First-principles data

harmonic transition-state theory on RPBE//rev-vdW-DF2 gives the reaction MoNCl3* + H* → MoNCl2* + HCl* on Mo/N-terminated β-Mo2N(001) (remark: the program warned about an electronic state; only an estimate, as no saddle converged) a log10 of the forward rate constant in s⁻¹ (200 °C, per site at unit coverages) of -8.8, a log10 of the forward rate constant in s⁻¹ (300 °C, per site at unit coverages) of -4.9, a log10 of the forward rate constant in s⁻¹ (400 °C, per site at unit coverages) of -2.1 and a log10 of the backward rate constant in s⁻¹ (300 °C, per site at unit coverages) of 10.5.